When Sr$_{2}$Bi$_{2}$O$_{5}$ (P2$_{1}$/c, monoclinic) is calculated with r2SCAN meta-GGA, the root mean square displacement (RMSD) of Sr along the crystallographic a axis at 298 K is 0.107 angstrom, the rms displacement of Sr along the b axis at 298 K is 0.088 angstrom, the Sr c-axis RMS displacement at 298 K is 0.104 angstrom, the root mean square displacement (RMSD) of Bi along the crystallographic a axis at 298 K is 0.089 angstrom, the rms displacement of Bi along the b axis at 298 K is 0.087 angstrom and the Bi c-axis RMS displacement at 298 K is 0.089 angstrom.